Computed values

[GFN1-xTB (tight binding)] hexagonal boron nitride, -1.5% equibiaxial strain in (0001): mean electron effective mass = 0.71 electron masses
[PET-MAD-S 1.6 (machine-learned potential)] UCoGa5 [P4/mmm], (001)-plane biaxial strain: +1.5%, cell clamped out of plane: energy relative to the unstrained cell = 5.568 meV/atom, mean in-plane stress, positive in tension = 3.432 GPa
[MACE-MPA-0 (machine-learned potential)] ordered Cd0.75Hg0.25Se0.25S0.75 [Ima2]: volume = 27.5 Å³ per atom
[DFT-r2SCAN] ordered Sn0.25Ge0.75Se0.75Te0.25 [Amm2], +1% equibiaxial strain in (100): computed smallest direct gap = 0.640 eV
[DFT-HSE06] BeHgZn2S3Se [Cm]: mean electron effective mass = 0.19 electron masses
[rVV10] ZnNi2Br6 [P-31m] (remark: doubtful): mean electron effective mass = 1.28 electron masses
[PBEsol+U] Gd3Ga5O12 [Ia-3d]: largest spin moment on one atom = 6.850 μB
[v2-sregTM] silver selenogallate [Ibam] (remark: doubtful): mean electron effective mass = 0.19 electron masses
[DFT-r2SCAN] Cu10AlSn [P-62m]: volume = 12.5 Å³ per atom
[PBEsol+U] CmSi2 [I41/amd]: net magnetic moment = 2.10 μB per atom
[DFT-r2SCAN] Rh3Ni2Cu [P3m1]: formation energy = 0.08 eV per atom
[r2SCAN+SOC] PbSnS3 [Cmcm]: volume = 23.8 Å³ per atom
[DFT-r2SCAN] CoFe3Ni4 [P4/mmm]: volume = 11.0 Å³ per atom
[PET-OMAD-S (machine-learned potential)] ordered Cd0.8Hg0.2Se0.4Te0.6 [R3m], under 2 GPa: volume = 30.5 Å³ per atom
[DFT-HSE06] Cr4FeIr4 [Imm2]: computed band gap = 0.00 eV
[SevenNet-0 (machine-learned potential)] Cd5ZnSSe5 [P3m1]: volume = 28.3 Å³ per atom